Computed values

Calculations on HfO12PbSi2Zr2 in C2 with r2SCAN+rVV10 (remark: doubtful: it includes the strain energy of another functional's geometry) yield a mixing energy relative to ZrHfSiO6 and ZrPbSiO6 in the P2 structure of -1.048 meV per atom.